Simulation summary

We ran r²SCAN on Ru4Ti3V (No. 47) and found that its shear modulus μ is 114 GPa, its E is 294 GPa, its negative ratio of transverse to axial strain is 0.29, its crystal density is 8.78 g/cm³, its bulk modulus is 233 GPa and its universal anisotropy factor A_U is 0.21.